DFT results

La₂Ac₄O₆Te₃ [Fmmm] by Meep, on r²SCAN+rVV10 with the gap of HSE06 → flat-lens zone efficiency η under 532 nm illumination 65 %